Co-Pt compound CoPt₂ (Cmcm), (001)-oriented surface, 9.5 Å film | DFT-r2SCAN | density of electronic states g(E) within roughly 0.2 eV on either side of the Fermi level 0.829 states/eV per atom | spin polarization P close to the Fermi level -38.38 % | max. atomic spin moment ms 2.233 μ_B
lanthanum iridium platinum silicide LaIrPtSi₂ (P4/nmm), (100)-oriented surface, 6.3 Å film | DFT-HSE06 | density of electronic states g(E) within roughly 0.2 eV on either side of the Fermi level 0.410 states/eV per atom
Co-Pd-Ni compound Co₃PdNi (Cmcm), (001)-oriented surface, 6.0 Å film | DFT-r2SCAN | density of electronic states g(E) within roughly 0.2 eV on either side of the Fermi level 0.768 states/eV per atom | spin polarization P close to the Fermi level -62.29 % | max. atomic spin moment ms 2.130 μ_B
Sc8Hf2Zr (P-1), (110) surface, 8.6 Å film | DFT-HSE06 | density of electronic states g(E) within roughly 0.2 eV on either side of the Fermi level 1.084 states/eV per atom
Ti-Ta-Ru-Al compound TiTa₂Ru₅Al₂ (P4/mmm) | DFT-HSE06 | density of electronic states g(E) within roughly 0.2 eV on either side of the Fermi level 0.160 states/eV per atom
Ge₃NbSiTi (C2) | r2SCAN+SOC | density of electronic states g(E) within roughly 0.2 eV on either side of the Fermi level 0.309 states/eV per atom
palladium telluride PdTe₅ (P2/m), (100)-oriented surface, 20.3 Å film | DFT-HSE06 | density of electronic states g(E) within roughly 0.2 eV on either side of the Fermi level 0.385 states/eV per atom
V-Mo compound V₃Mo (Cmcm), (001)-oriented surface, 4.3 Å film | vdW-DF3-opt2 | density of electronic states g(E) within roughly 0.2 eV on either side of the Fermi level 1.567 states/eV per atom